First-principles data

With PBEsol on r2SCAN+rVV10 geometries, we obtain for a rutile cell of 8 TiO2 formula units in which tin replaces 1 of the titanium atoms (P1 phase, epitaxially strained in the (101) plane to match SnO2, axes of the ideal rutile parent cell) (remark: not checked against measurements; for one orientation of the dopants) a mean Born dynamical charge of titanium in the a direction of 5.39 e, a mean Ti BEC along b of 5.31 e, a mean Ti Born charge Z* parallel to the c axis of 7.20 e, a mean Born dynamical charge of tin in the a direction of 4.52 e, a mean Sn BEC along b of 4.81 e and a mean Sn Born charge Z* parallel to the c axis of 5.19 e.
With optB88-vdW//rev-vdW-DF2, we obtain for SiBr2Cl2 on Si-terminated NbSi2(10-12) (remark: the same calculation in rev-vdW-DF2 missed its lab check on binding energies) a Gibbs free energy change on adsorption (harmonic) at 200 °C and 10 Pa of 0.72 eV, a Gibbs free energy change on adsorption (harmonic) at 300 °C and 10 Pa of 0.98 eV and a Gibbs free energy change on adsorption (harmonic) at 400 °C and 10 Pa of 1.23 eV.
With HSE06-D3(BJ)//r2SCAN+rVV10, we obtain for the etch reaction 1/2 Ga2O3(s) + 3 HCl(g) + 2 NH3(g) → GaCl3(NH3)2(g) + 1.5 H2O(g) of Ga2O3 in its bulk form (space group C2/m) (remark: only r2SCAN+rVV10 has a lab check's verdict) a net reaction energy per atom removed of -2.20 eV.
With ωB97M-V/C-PCM//B3LYP-D4, we obtain for the aqueous cleavage of the Ge-O bond of Ge(OH)3-OSi(OH)3 (a cluster model of SiGe's oxide) by H2O2 (keeping its O-O bond) (3 extra explicit H2O, [etchant] = 1 M, associative pathway) (remark: this method missed its lab check) an activation free energy at 25 °C (largest rise from the reactants or any earlier minimum) of 51.6 kJ mol⁻¹ and a common logarithm of the transition-state theory (TST) rate per bond per second in 1 molar etchant at 25 °C of 3.7.
Calculations on an ordered monolayer of the carboxylic acid C13H26O2 (R-COOH → RCOO* + ½ H2, R = dodecyl) on bare Mo(110) surface (3.58 molecules per square nanometre, with 1 in the computational cell) with optB88-vdW on rev-vdW-DF2 geometries (remark: this kind of calculation missed its lab check; such changes were mostly too negative; noisy by about 0.05 eV; a carboxylate has bent over, and binds through its carbon too) yield a work function shift ΔΦ on coating of -0.87 eV.
Calculations on the reaction SiClCH3* → CH3* + SiCl* on Si-terminated IrSi(011) (axes b < a < c) with r2SCAN+rVV10//rev-vdW-DF2 (remark: the same calculation in rev-vdW-DF2 missed its lab check) yield an activation energy (Ea) relative to the adsorbed reactant state of 0.97 eV.
Calculations on a vacuum-separated Hf0.5Zr0.5O2 (010) slab containing 4 cation planes and constructed from the non-centrosymmetric orthorhombic structure (space group Pca2_1) (Ps along c, interleaved Hf and Zr atomic layers, double-sided H2O adsorption, 2 per side per 27 Å² cell) with HSE06 on r2SCAN+rVV10 geometries (remark: not checked against measurements) yield an energy with respect to the bulk monoclinic (P21/c) phase and isolated H2O at 0 K of 53.3 meV per cation and a parent-crystal ΔE vs. bulk monoclinic (P21/c) of 66.5 meV per cation.
Calculations on S-site P in zinc blende CdS (space group No. 216) with DD-RSH-CAM (remark: this method missed its lab check) yield a lowest stable net charge of -1 e.
Calculations on decomposition of surface-bound SiH3OC(CH3)(CHC(CH3)(O)) to adsorbed acetylacetonate and adsorbed SiH3 on iridium (211) (acac: acetylacetonate) with r2SCAN+rVV10//rev-vdW-DF2 (remark: the same calculation in rev-vdW-DF2 missed its lab check; a lower, chelated state may have been missed; the path may rise further; the barrier may be far too high, as the path may not begin at the reactant's lowest pose; it probably has a faster way to split; only an estimate, as no saddle converged; a reactant or product has no intact minimum; further bonds break past the saddle) yield an activation energy (Ea) relative to the adsorbed reactant state of 0.34 eV.
Calculations on an O vacancy that has trapped two H in amorphous In–Ga–Zn oxide of composition In:Ga:Zn = 2:1:3 with DFT-HSE06 (remark: a learned potential made the glass; not checked against measurements) yield a standard deviation over sites of the lowest single-hop migration barrier for H moving between metal atoms, charge state 0 of 0.60 eV.
Calculations on Si-site Au in alpha-Si3N4 (space group No. 159) (at the 6c position, 4 × N at ⟨d⟩ = 1.74 Å, Δμ = 0 for every species exchanged, relative to its elemental phase) with r2SCAN with HSE06 band edges (remark: not checked against measurements) yield a midgap formation energy of 8.99 eV and a most stable charge state with the Fermi level at midgap of -2 e.
Calculations on Mn(C5H7O2)(H2O)4⁺ (aq) (octahedral, sextet, ligand bound by 2 carbonyl O; ligand, in any protonation state: acetylacetonate) with ωB97M-V/SMD//B3LYP-D4 with 12 explicit outer waters yield a net intrinsic atomic orbital charge of the outer-sphere water molecules of 0.23 e.
With r2SCAN + Boltzmann transport with a constant mean free path, we obtain for hcp Cs (cell and coordinates from the r²SCAN meta-GGA) (remark: this method missed its lab check) an apparent carrier density 1/(e·abs(⟨RH⟩)) at 295 K of 0.864 ×10²² cm⁻³ and a Hall-effect mobility at 295 K per nm of carrier mean free path of 2.27 cm²/(V s).
Calculations on NH3 adsorbed on clean Ru(0001) surface (in-plane cell area 1.01 nm²) with r2SCAN+rVV10 yield a μ_cell(after adsorption) − μ_cell(before adsorption), positive for the positive end outward of 0.48 e Å, a work-function shift on adsorption of -0.86 eV, a zero-point energy (ZPE) contribution to the adsorption energy of 0.11 eV and a harmonic ΔS of adsorption at 250 °C and 1 bar of -133 J/(mol K).
With DFT-r2SCAN, we obtain for an O atom (bonded to 2 In and 1 Zn; to 3 In and 1 Zn without the defect; 2.69 Å from the defect) at interstitial H (charge +1; as a hydroxyl; nearest metals Ga at 2.4 Å, In at 2.6 Å, Ga at 2.8 Å, Ga at 2.9 Å and Zn at 3.0 Å) in amorphous InGaZnO4 (remark: not checked against measurements; a learned potential made the glass; includes a lasting rearrangement of the glass; without the cell's charged background, about 0.2 eV higher per unit of positive charge; with the core hole its sign may differ) an initial-state O 1s core-level binding energy shift relative to the O average in the defect-free film of -0.26 eV and an initial-state ΔBE(O 1s) vs. the same atom without the defect of 0.15 eV.
With HSE06 on r2SCAN geometries, we obtain for a Zn atom (bonded to 5 O at 2.02 to 2.24 Å) in amorphous indium gallium zinc oxide with an atomic ratio of In:Ga:Zn = 5:1:6 (quenched, defect-free, sample ID 2) (remark: such values missed their lab check; a learned potential made the glass) a C_Q(⁶⁷Zn) of 17.2 MHz.